Calculated properties

compound	system	method	remark	Si 2p core-level shift relative to the same atom in the defect-free structure [eV]
Si(001) with an overlayer of SiO<sub>2</sub> (model 2)	Si atom (bonded to 1 H at 1.58 Å, 1 O at 1.63 Å and 2 Si at 2.34 to 2.37 Å; bonded to the added H; 2.4 Å into the Si from the interface) at interstitial H (charge +1; 1.9 Å into the Si from the interface) in a stack	r2SCAN ΔSCF on HSE06 geometries	atoms' shifts narrowly missed their lab check; one small model of the interface; the frozen core made Si's shifts 12% too large in test molecules	1.09